According to PBE, the (100) surface plane of β-elemental tin [I4_1/amd] (5.9 Å thick) has a density of states within about 0.2 eV of the Fermi level of 0.664 states/eV per atom.
At the LDA level, the (010) surface plane of NbTaAsP [Imm2] (10.3 Å thick) shows a density of states within about 0.2 eV of the Fermi level of 0.571 states/eV per atom.
According to PBEsol, TiZr2C3 [Immm] has a density of states within about 0.2 eV of the Fermi level of 0.157 states/eV per atom.
According to PBE, the (10-10) surface plane of VScC2 [R-3m] (5.3 Å thick) has a density of states within about 0.2 eV of the Fermi level of 0.633 states/eV per atom.
At the r2SCAN+rVV10 level, an isolated sheet of copper monoselenide [Pmmn] (layer count 4) shows a density of states within about 0.2 eV of the Fermi level of 0.419 states/eV per atom.
At the r2SCAN level, an isolated sheet of zirconium(IV) telluride [P-3m1] (layer count 2) shows a density of states within about 0.2 eV of the Fermi level of 0.259 states/eV per atom.
According to PBEsol, rhombohedral Sb [R-3m] has a density of states within about 0.2 eV of the Fermi level of 0.072 states/eV per atom.
According to PBEsol, the (010) surface of WGeSi [Cmcm] (12.1 Å film) has a density of states within about 0.2 eV of the Fermi level of 0.527 states/eV per atom.
According to PBE, the (010) surface plane of Ni3PdSi4 [P2_1/m] (5.1 Å thick) has a density of states within about 0.2 eV of the Fermi level of 0.482 states/eV per atom.
According to RPBE, Ta3CN2 [Amm2] has a density of states within about 0.2 eV of the Fermi level of 0.219 states/eV per atom.
At the r2SCAN level, CuAl4 [Immm] shows a density of states within about 0.2 eV of the Fermi level of 0.383 states/eV per atom.
According to PBEsol, the (001) surface of B19 WIr [Pmma] (14.6 Å film) has a density of states within about 0.2 eV of the Fermi level of 0.798 states/eV per atom.
As measured, FeCo (Pm-3m) has an ordered moment of 2.8 μB (for Fe, ordered alloy, approximate, neutron diffraction and magnetization). At the LDA level, CsCl-type FeCo shows a density of states within about 0.2 eV of the Fermi level of 0.832 states/eV per atom, a mean Fermi velocity of 3.456 10⁵ m/s, a spin polarisation near the Fermi level of -61.22 % and a largest spin moment on one atom of 2.662 μB.
According to r2SCAN, a film with its surfaces parallel to the (100) planes of ordered Ta0.5Nb0.5 (parent-cubic {100} orientation, with a thickness of about 10 Å) has a density of states within about 0.2 eV of the Fermi level of 0.814 states/eV per atom.
At the r2SCAN+rVV10 level, the (100) surface plane of Ti2BC [P2_1/m] (13.1 Å thick) shows a density of states within about 0.2 eV of the Fermi level of 0.276 states/eV per atom.
At the PBE level, the (10-10) surface plane of NiAs-type titanium(II) sulfide (11.0 Å thick) shows a density of states within about 0.2 eV of the Fermi level of 0.814 states/eV per atom.
At the r2SCAN+rVV10 level, HfZrTiSe6 [Cm] (remark: doubtful) shows a density of states within about 0.2 eV of the Fermi level of 0.085 states/eV per atom.
According to PBE, the (001) surface of Ru2Al3 [I4/mmm] (21.5 Å film) (remark: doubtful) has a density of states within about 0.2 eV of the Fermi level of 0.240 states/eV per atom.
According to LDA (VWN), the (110) surface plane of CsCl-type PdMn (4.3 Å thick) (remark: not the ground state) has a density of states within about 0.2 eV of the Fermi level of 0.518 states/eV per atom, a spin polarisation near the Fermi level of -41.29 % and a largest spin moment on one atom of 3.968 μB.
According to PBE, the (10-11) surface plane of rhombohedral elemental bismuth (15.1 Å thick) (remark: doubtful) has a density of states within about 0.2 eV of the Fermi level of 0.227 states/eV per atom.
At the RPBE+D3 level, the (111) surface plane of AgAl3 [Pm-3m] (14.1 Å thick) (remark: doubtful) shows a density of states within about 0.2 eV of the Fermi level of 0.440 states/eV per atom.
According to PBE, the (010) surface plane of ordered Hf0.5Ti0.5Si [Pmc2_1] (5.1 Å thick) has a density of states within about 0.2 eV of the Fermi level of 1.115 states/eV per atom.
According to PBEsol, the (111) surface plane of AlSc3 [Pm-3m] (5.1 Å thick) has a density of states within about 0.2 eV of the Fermi level of 1.645 states/eV per atom.
According to PBE, PbSiGe2 [R3m] has a density of states within about 0.2 eV of the Fermi level of 0.142 states/eV per atom, a shear modulus (Hill average) of 27.42 GPa, a Young's modulus (Hill average) of 68.82 GPa, an elastic constant C11 of 84.81 GPa, an elastic constant C12 of 29.50 GPa and an elastic constant C13 of 25.38 GPa.
According to WC, the (110) surface plane of B2 FeTi (8.2 Å thick) has a density of states within about 0.2 eV of the Fermi level of 0.994 states/eV per atom.
At the r2SCAN level, the (110) surface plane of GaTa2Sc2As [F222] (4.5 Å thick) shows a density of states within about 0.2 eV of the Fermi level of 0.732 states/eV per atom.
At the PBE level, the (11-20) surface of hcp Pt [P63/mmc] (8.3 Å film) shows a density of states within about 0.2 eV of the Fermi level of 2.147 states/eV per atom.
At the revPBE+D3(BJ) level, the (110) surface plane of fcc elemental silver (5.7 Å thick) (remark: doubtful) shows a density of states within about 0.2 eV of the Fermi level of 0.306 states/eV per atom.
At the PBEsol level, the (101) surface plane of copper(II) oxide [P4_2/mmc] (5.1 Å thick) shows a density of states within about 0.2 eV of the Fermi level of 0.651 states/eV per atom.
At the rev-vdW-DF2 level, a film with its surfaces parallel to the (110) planes of ruthenium monoaluminide (thickness ≈ 12 Å, Ti substituted for the outermost Al) shows a density of states within about 0.2 eV of the Fermi level of 0.655 states/eV per atom.
At the LDA level, ordered W0.5Mo0.5 [Imma] shows a density of states within about 0.2 eV of the Fermi level of 0.523 states/eV per atom and a mean Fermi velocity of 7.388 10⁵ m/s.
At the LDA level, the (001) surface of CrB-type CaSi [Cmcm] (5.8 Å film) shows a density of states within about 0.2 eV of the Fermi level of 1.095 states/eV per atom.